Simulation summary

formula & symmetry & method & remark & p type limit above valence band [eV] & n type limit below conduction band [eV] \\
\hline
ordered Ge$_{0.3125}$Si$_{0.6875}$ & Cm & r²SCAN with HSE06 band edges & - & -1.53 & -0.93 \\
CuInW$_{2}$O$_{8}$ & C2/c & r²SCAN with HSE06 band edges & only lower bounds & 0.15 & 0.93 \\
Ca$_{3}$Zn$_{3}$Te$_{2}$O$_{12}$ & Ia$\bar{3}$d & r²SCAN with HSE06 band edges & - & 0.88 & -0.15 \\
ordered In$_{0.125}$Al$_{0.875}$N & Cm & r²SCAN with HSE06 band edges & - & 0.13 & 0.14 \\
PrHo$_{3}$S$_{6}$ & P2$_{1}$/m & r²SCAN with HSE06 band edges & - & -0.10 & -0.86 \\
MgBeSn2As4 & I-4 & r²SCAN+rVV10 with HSE06 band edges & - & 0.29 & 0.02 \\
Ba3(PO4)2 & R-3m & r²SCAN with HSE06 band edges & - & 0.87 & 1.76 \\
PtSiSb & Pbca & r²SCAN with HSE06 band edges & - & -0.60 & -0.48 \\